Computed values

Calculations on Nb substituting for one Al atom in the outermost atomic layer of Al-terminated NiAl(100) with RPBE on rescaled rev-vdW-DF2 geometries (remark: the same calculation in rev-vdW-DF2 missed its lab check on pure metals) yield an impurity segregation energy, E(this site) − E(same site type 5.7 Å deep) of -0.41 eV. Calculations on Cr substituting for Nb at the unstable stacking fault for 1/2[1-11] slip on (110) in Nb (Im-3m) with r²SCAN (remark: not checked against measurements) yield an E_seg at the site nearest the fault plane, negative for binding of 0.092 eV, a ΔE_seg (most favorable site near the fault, negative = segregation favored) of 0.013 eV and a change in fault energy per 1% of sites, estimated for a dilute random solid solution of 6.8 mJ/m².